Calculated properties

Calculations on MoSi2-type OsAl$_{2}$ (for T = 600 K) with DFT (r2SCAN) yield a median mean free path Λ of thermal energy carriers of 28 nm, a median heat-carrier speed of 3.3 km/s and a median τ$_{ph}$ (heat carriers) of 8.0 ps.

With DFT (r2SCAN), we obtain for anatase HfO$_{2}$ (for T = 300 K) a median mean free path Λ of thermal energy carriers of 37 nm, a median heat-carrier speed of 2.8 km/s and a median τ$_{ph}$ (heat carriers) of 11 ps.

Calculations on Sc2VTe4 (Cm) (at 600 K) with r2SCAN+rVV10 yield a median mean free path Λ of thermal energy carriers of 22 nm, a median heat-carrier speed of 2.0 km/s and a median τ$_{ph}$ (heat carriers) of 11 ps.

With DFT (r2SCAN), we obtain for SnIrS (P2$_{1}$/c, monoclinic) (for T = 300 K) a median mean free path Λ of thermal energy carriers of 89 nm, a median heat-carrier speed of 2.3 km/s and a median τ$_{ph}$ (heat carriers) of 35 ps.

With r2SCAN+rVV10, we obtain for Rb₄La₃CeSe₈ (R3̄m) (300 K) a median mean free path Λ of thermal energy carriers of 18 nm, a median heat-carrier speed of 1.7 km/s and a median τ$_{ph}$ (heat carriers) of 9.5 ps.

Calculations on L12 TiPd$_{3}$ (for T = 300 K) with DFT (r2SCAN) yield a median mean free path Λ of thermal energy carriers of 10 nm, a median heat-carrier speed of 2.3 km/s and a median τ$_{ph}$ (heat carriers) of 4.5 ps.

Calculations on tetradymite-type Bi$_{2}$Te$_{2}$Se (for T = 300 K) with r2SCAN+rVV10 yield a median mean free path Λ of thermal energy carriers of 40 nm, a median heat-carrier speed of 1.3 km/s and a median τ$_{ph}$ (heat carriers) of 27 ps.

With r2SCAN+rVV10, we obtain for SbS$_{2}$ (C2/m, monoclinic) (for T = 300 K) a median mean free path Λ of thermal energy carriers of 9.2 nm, a median heat-carrier speed of 1.9 km/s and a median τ$_{ph}$ (heat carriers) of 4.8 ps.